Simulation summary

Compound & Symmetry & System & Functional & Remark & Theoretical band gap [eV] \\
\hline
LaPtGeSi & P2$_1$/m, no. 11 & (1 1 0) face, thickness t = 9.0 Å & DFT-HSE06 & - & 0.00 \\
Sr$_3$BeN$_2$O & P4/mmm, no. 123 & (1 1 0) face, thickness t = 5.3 Å & DFT-HSE06 & - & 1.61 \\
RuI$_3$ & P-31m, no. 162 & atomically thin sheet, 1L & DFT-r2SCAN & - & 0.00 \\
Rb$_2$MnF$_5$ & P4/mmm, no. 123 & - & DFT-PBEsol & not the ground state; doubtful: the gap is so narrow that the bands may be crossed or inverted & 0.06 \\
Mg$_2$CdZnTe$_4$ & R3m, no. 160 & (11-20) face, thickness t = 9.0 Å & HISS & - & 3.15 \\
SrRhBi & P2$_1$/m, no. 11 & (0 1 0) face, thickness t = 6.8 Å & DFT-HSE06 & - & 0.00 \\
K2CuNbSe4 & Fddd & (100) surface, 4.3 Å film & DFT-HSE06 & doubtful: a missing or small moment may come from starting with too little spin, or none & 0.00 \\
Ta$_5$Pd & P4/mmm, no. 123 & - & DFT-r2SCAN & - & 0.00 \\
TaPd$_2$Cu & I4/mmm, no. 139 & (1 0 0) face, thickness t = 7.7 Å & DFT-HSE06 & - & 0.00 \\
In$_4$AlN$_5$ & Cm, no. 8 & (0 1 0) face, thickness t = 5.1 Å & DFT-HSE06 & - & 1.40 \\
ZrCo$_2$P$_2$ & P-3m1, no. 164 & (11-20) face, thickness t = 3.6 Å & DFT-HSE06 & - & 0.00 \\
Mg$_5$Pt$_3$ & I4/mcm, no. 140 & (1 0 1) face, thickness t = 9.4 Å & DFT-HSE06 & - & 0.00 \\